Calculated properties

scalar-relativistic LDA gives the In + La system (two neutral atoms in free space) (energies in the center-of-mass system, collision at zero impact parameter, lowest state found) (remark: not checked against measurements) a minimum interatomic separation R_min in a collision at 1000 eV of 0.733 Å and a minimum interatomic separation R_min in a collision at 3000 eV of 0.531 Å.

scalar-relativistic r²SCAN predicts that the Li + Be system (two neutral atoms in free space) (energies in the center-of-mass system, collision at zero impact parameter, lowest state found) (remark: not checked against measurements) has a minimum interatomic separation R_min in a collision at 1 eV of 1.694 Å, a minimum interatomic separation R_min in a collision at 3 eV of 1.406 Å, a minimum interatomic separation R_min in a collision at 10 eV of 0.933 Å, a minimum interatomic separation R_min in a collision at 30 eV of 0.623 Å, a minimum interatomic separation R_min in a collision at 100 eV of 0.3975 Å and a minimum interatomic separation R_min in a collision at 300 eV of 0.231 Å.

scalar-relativistic PBE0 gives the Na + Xe system (two neutral atoms in free space) (energies in the center-of-mass system, collision at zero impact parameter, lowest state found) (remark: not checked against measurements) a minimum interatomic separation R_min in a collision at 1000 eV of 0.524 Å.

scalar-relativistic CCSD(T) gives an isolated pair of neutral Xe and Hg atoms (lowest electronic state found, head-on collision, by centre-of-mass energy) (remark: not checked against measurements) a minimum interatomic separation R_min in a collision at 1 eV of 2.744 Å, a minimum interatomic separation R_min in a collision at 3 eV of 2.365 Å, a minimum interatomic separation R_min in a collision at 10 eV of 1.964 Å, a minimum interatomic separation R_min in a collision at 30 eV of 1.635 Å, a minimum interatomic separation R_min in a collision at 100 eV of 1.313 Å and a minimum interatomic separation R_min in a collision at 300 eV of 1.052 Å.

scalar-relativistic LDA predicts that the Tc + W system (two neutral atoms in free space) (energies in the center-of-mass system, collision at zero impact parameter, lowest state found) (remark: not checked against measurements; lacks spin-orbit coupling, which matters here) has a minimum interatomic separation R_min in a collision at 1 eV of 1.571 Å, a minimum interatomic separation R_min in a collision at 3 eV of 1.542 Å, a minimum interatomic separation R_min in a collision at 10 eV of 1.464 Å, a minimum interatomic separation R_min in a collision at 30 eV of 1.335 Å and a minimum interatomic separation R_min in a collision at 100 eV of 1.138 Å.

scalar-relativistic CCSD(T) gives the Pd + Au system (two neutral atoms in free space) (energies in the center-of-mass system, collision at zero impact parameter, lowest state found) (remark: not checked against measurements) a minimum interatomic separation R_min in a collision at 1 eV of 2.012 Å, a minimum interatomic separation R_min in a collision at 3 eV of 1.909 Å, a minimum interatomic separation R_min in a collision at 10 eV of 1.726 Å, a minimum interatomic separation R_min in a collision at 30 eV of 1.507 Å and a minimum interatomic separation R_min in a collision at 100 eV of 1.236 Å.

scalar-relativistic r²SCAN gives the Al + Os system (two neutral atoms in free space) (energies in the center-of-mass system, collision at zero impact parameter, lowest state found) (remark: not checked against measurements; lacks spin-orbit coupling, which matters here) a minimum interatomic separation R_min in a collision at 1 eV of 1.754 Å, a minimum interatomic separation R_min in a collision at 3 eV of 1.678 Å, a minimum interatomic separation R_min in a collision at 10 eV of 1.509 Å, a minimum interatomic separation R_min in a collision at 30 eV of 1.289 Å and a minimum interatomic separation R_min in a collision at 100 eV of 1.023 Å.

scalar-relativistic MP2 predicts that the N + Co system (two neutral atoms in free space) (energies in the center-of-mass system, collision at zero impact parameter, lowest state found) (remark: not checked against measurements; far from CCSD(T), as second order isn't enough) has a minimum interatomic separation R_min in a collision at 1 eV of 1.159 Å, a minimum interatomic separation R_min in a collision at 3 eV of 1.125 Å and a minimum interatomic separation R_min in a collision at 10 eV of 1.037 Å.

scalar-relativistic CCSD(T) gives the Ti + In system (two neutral atoms in free space) (energies in the center-of-mass system, collision at zero impact parameter, lowest state found) (remark: not checked against measurements) a minimum interatomic separation R_min in a collision at 1 eV of 2.170 Å, a minimum interatomic separation R_min in a collision at 3 eV of 1.986 Å, a minimum interatomic separation R_min in a collision at 10 eV of 1.706 Å, a minimum interatomic separation R_min in a collision at 30 eV of 1.415 Å, a minimum interatomic separation R_min in a collision at 100 eV of 1.103 Å and a minimum interatomic separation R_min in a collision at 300 eV of 0.837 Å.

scalar-relativistic LDA predicts that an isolated pair of neutral Sr and Os atoms (lowest electronic state found, head-on collision, by centre-of-mass energy) (remark: not checked against measurements; lacks spin-orbit coupling, which matters here) has a minimum interatomic separation R_min in a collision at 1 eV of 1.815 Å, a minimum interatomic separation R_min in a collision at 3 eV of 1.736 Å, a minimum interatomic separation R_min in a collision at 10 eV of 1.584 Å, a minimum interatomic separation R_min in a collision at 30 eV of 1.401 Å and a minimum interatomic separation R_min in a collision at 100 eV of 1.164 Å.

scalar-relativistic r²SCAN gives an isolated pair of neutral Ni and Te atoms (lowest electronic state found, head-on collision, by centre-of-mass energy) (remark: not checked against measurements) a minimum interatomic separation R_min in a collision at 1 eV of 1.759 Å, a minimum interatomic separation R_min in a collision at 3 eV of 1.689 Å, a minimum interatomic separation R_min in a collision at 10 eV of 1.540 Å, a minimum interatomic separation R_min in a collision at 30 eV of 1.343 Å, a minimum interatomic separation R_min in a collision at 100 eV of 1.091 Å and a minimum interatomic separation R_min in a collision at 300 eV of 0.866 Å.

scalar-relativistic LDA gives the Sn + La system (two neutral atoms in free space) (energies in the center-of-mass system, collision at zero impact parameter, lowest state found) (remark: not checked against measurements) a minimum interatomic separation R_min in a collision at 1 eV of 2.108 Å, a minimum interatomic separation R_min in a collision at 3 eV of 2.019 Å, a minimum interatomic separation R_min in a collision at 10 eV of 1.835 Å, a minimum interatomic separation R_min in a collision at 30 eV of 1.593 Å, a minimum interatomic separation R_min in a collision at 100 eV of 1.276 Å and a minimum interatomic separation R_min in a collision at 300 eV of 1.001 Å.

scalar-relativistic PBE0 predicts that the Ni + Zn system (two neutral atoms in free space) (energies in the center-of-mass system, collision at zero impact parameter, lowest state found) (remark: not checked against measurements) has a minimum interatomic separation R_min in a collision at 1000 eV of 0.538 Å and a minimum interatomic separation R_min in a collision at 3000 eV of 0.3832 Å.

scalar-relativistic LDA gives an isolated pair of neutral Ga and Se atoms (lowest electronic state found, head-on collision, by centre-of-mass energy) (remark: not checked against measurements) a minimum interatomic separation R_min in a collision at 1 eV of 1.644 Å, a minimum interatomic separation R_min in a collision at 3 eV of 1.585 Å, a minimum interatomic separation R_min in a collision at 10 eV of 1.452 Å, a minimum interatomic separation R_min in a collision at 30 eV of 1.260 Å, a minimum interatomic separation R_min in a collision at 100 eV of 1.011 Å and a minimum interatomic separation R_min in a collision at 300 eV of 0.801 Å.

scalar-relativistic MP2 gives an isolated pair of neutral H and Re atoms (lowest electronic state found, head-on collision, by centre-of-mass energy) (remark: not checked against measurements; lacks spin-orbit coupling, which matters here) a minimum interatomic separation R_min in a collision at 1 eV of 1.197 Å, a minimum interatomic separation R_min in a collision at 3 eV of 1.114 Å, a minimum interatomic separation R_min in a collision at 10 eV of 0.954 Å, a minimum interatomic separation R_min in a collision at 30 eV of 0.761 Å and a minimum interatomic separation R_min in a collision at 100 eV of 0.545 Å.

scalar-relativistic CCSD(T) predicts that an isolated pair of neutral Li and Au atoms (lowest electronic state found, head-on collision, by centre-of-mass energy) (remark: not checked against measurements) has a minimum interatomic separation R_min in a collision at 1 eV of 1.520 Å, a minimum interatomic separation R_min in a collision at 3 eV of 1.425 Å, a minimum interatomic separation R_min in a collision at 10 eV of 1.237 Å, a minimum interatomic separation R_min in a collision at 30 eV of 1.013 Å, a minimum interatomic separation R_min in a collision at 100 eV of 0.756 Å and a minimum interatomic separation R_min in a collision at 300 eV of 0.545 Å.